## Cr2 Sc1 Te4 in C2/m, (001)-oriented surface, 18.4 Å film
hybrid DFT (HSE06) results
calculated band gap: 0.00 eV